Calculated properties

hydroxylated α-cristobalite SiO2(101) (single silanols, 4.9 OH/nm²), band of the O-H stretch of OH bonded to Hf (one mode per cell) at the reacting site after the step Hf-O-H* + ZnEt2 → Hf-O-ZnEt* + C2H6 (earlier: HfCl4 binds at O-H and loses Cl as HCl, then H2O replaces the grafted group's Cl with OH, releasing HCl (three times)), cell area 1.6 nm²
functional: r2SCAN+rVV10
remark: not checked against measurements; the product may have lower forms
absolute IR intensity A per cell (E-field perpendicular to the surface): 17 km/mol

Mo [Im-3m], interstitial O paired with Ni substituting for Mo, 108-site supercell, pair distance 2.76 Å, no shared host neighbors, O coordinated to 5 Mo
functional: RPBE on rescaled r2SCAN geometries
remark: not checked against measurements; the interaction reaches far, so further shells and periodic images may matter
binding energy of the complex (positive if association is favoured): 0.504 eV

V_O in a-In-Ga-O (In:Ga = 1:5), site-averaged
functional: HISS + transition-state theory with r2SCAN prefactors
remark: a learned potential made the glass; not checked against measurements; leaves out hops that are too fast for the theory, which lowers the mean
lg(k/s⁻¹) of lowest-barrier vacancy hopping at 100 °C in charge state +2: 1.1
lg(k/s⁻¹) of lowest-barrier vacancy hopping at 250 °C in charge state +2: 4.5
lg(k/s⁻¹) of lowest-barrier vacancy hopping at 400 °C in charge state +2: 6.4

HfSiO4 [I41/amd], P substituting for Si paired with P substituting for Si, charge 0, atom: O with 1 P at 1.55 Å and 2 Hf at 2.22 to 2.34 Å, 1.5 Å from the defect
functional: r2SCAN ΔSCF
remark: such values missed their lab check
change in oxygen 1s binding energy from its perfect-crystal value: 1.20 eV
initial-state O 1s binding-energy shift with respect to the pristine crystal: 1.05 eV
final-state term of the O 1s CLS (referenced to the defect-free bulk): 0.15 eV